Computed values

1. Na2AgAuTe2 (P-6m2): r2SCAN density of states within about 0.2 eV of the Fermi energy 0.025 states/eV per atom
2. SrPdAs (P63/mmc): rSCAN density of states within about 0.2 eV of the Fermi energy 0.654 states/eV per atom
3. HfNi4Au (F-43m): HISS density of states within about 0.2 eV of the Fermi energy 0.397 states/eV per atom, shear modulus (VRH average) 97.75 GPa, polycrystalline Young's modulus (Hill) 254.1 GPa, elastic tensor component C11 327.5 GPa, elastic tensor component C12 153.4 GPa, elastic tensor component C44 105.6 GPa
4. TiNbCu2 (P4/mmm), on the lattice of TiNbZn2: r2SCAN-L density of states within about 0.2 eV of the Fermi energy 1.154 states/eV per atom, average Fermi velocity 3.517 10⁵ m/s
5. AsC2InMo4 (P-6m2): r2SCAN density of states within about 0.2 eV of the Fermi energy 0.571 states/eV per atom
6. CdSe4Sn4Te (Imm2), constrained to the CdZn4Se4Te lattice: r2SCAN density of states within about 0.2 eV of the Fermi energy 0.390 states/eV per atom
7. PtPdSi (platinum palladium silicide) (P4/nmm): r2SCAN-L density of states within about 0.2 eV of the Fermi energy 0.151 states/eV per atom
8. Ru-Pt compound Ru5Pt3 (P-6m2): r2SCAN density of states within about 0.2 eV of the Fermi energy 1.067 states/eV per atom
9. Zr-Pd-Zn-In compound Zr2PdZn3In2 (P-4m2): LDA density of states within about 0.2 eV of the Fermi energy 0.438 states/eV per atom
10. Ba-Cu-Ga-Sn compound BaCuGaSn2 (I4mm), constrained to the BaPtGaSn2 lattice: HSE06 density of states within about 0.2 eV of the Fermi energy 0.311 states/eV per atom
11. MoPt2-type Ni2V, ε_biax = +0.8% in the (010) plane: PBEsol density of states within about 0.2 eV of the Fermi energy 0.863 states/eV per atom, average Fermi velocity 3.407 10⁵ m/s, E_strain 0.941 meV/atom, ⟨σ_∥⟩ (tension positive) 1.660 GPa
12. Cd4TeSe3 (Pm-3m): r2SCAN density of states within about 0.2 eV of the Fermi energy 0.219 states/eV per atom
13. NSbV2 (P63/mmc): optB88-vdW density of states within about 0.2 eV of the Fermi energy 1.102 states/eV per atom
14. Ni3In (I4/mmm): r2SCAN+rVV10 density of states within about 0.2 eV of the Fermi energy 1.371 states/eV per atom, average Fermi velocity 1.881 10⁵ m/s, directionally averaged bare plasma frequency 4.359 eV, ab-plane unscreened plasma frequency 3.922 eV, Drude ħω_p (c-axis component) 5.122 eV, orientationally averaged ρλ figure of merit 9.325 10⁻¹⁶ Ω m²
15. A15 Cr3Ge, -3% equibiaxial strain in (001), other strain components zero: MS2 density of states within about 0.2 eV of the Fermi energy 0.679 states/eV per atom, E_strain 45.18 meV/atom, ⟨σ_∥⟩ (tension positive) -22.55 GPa
16. TiHf4AlC2 (titanium hafnium aluminum carbide) (P-6m2): HSE06 density of states within about 0.2 eV of the Fermi energy 0.240 states/eV per atom, shear modulus (VRH average) 111.4 GPa, polycrystalline Young's modulus (Hill) 265.8 GPa, elastic tensor component C11 307.2 GPa, elastic tensor component C12 79.99 GPa, elastic tensor component C13 60.23 GPa
17. TiMoS3Se (P3m1), +1.5% uniaxial strain along [11-20]: HSE06+D3(BJ) density of states within about 0.2 eV of the Fermi energy 0.172 states/eV per atom, E_strain 2.244 meV/atom, uniaxial tensile stress (negative in compression) 2.664 GPa
18. Ni-Cu-Ag compound NiCu3Ag2 (P-3m1), under uniaxial strain of +1% in the [0001] direction: OFR2 density of states within about 0.2 eV of the Fermi energy 0.463 states/eV per atom, E_strain 0.748 meV/atom, uniaxial tensile stress (negative in compression) 1.751 GPa
19. Mn-Pd-Ni compound Mn4Pd3Ni (P4/mmm): r2SCAN density of states within about 0.2 eV of the Fermi energy 0.280 states/eV per atom, spin polarization near E_F -11.36 %, maximum site-projected spin moment 4.226 μB
20. Au2HgTe2 (Pmmn): HSE06 (remark: doubtful) density of states within about 0.2 eV of the Fermi energy 0.352 states/eV per atom
21. ordered W0.625Mo0.375 (Pm): LDA density of states within about 0.2 eV of the Fermi energy 0.468 states/eV per atom
22. V3NbN4 (vanadium niobium nitride) (I4/mmm): r2SCAN density of states within about 0.2 eV of the Fermi energy 0.785 states/eV per atom
23. Ta5Cr (P4/mmm): LDA density of states within about 0.2 eV of the Fermi energy 1.281 states/eV per atom
24. Sn2Pb5Si (tin lead silicide) (P3m1): MS2 density of states within about 0.2 eV of the Fermi energy 0.253 states/eV per atom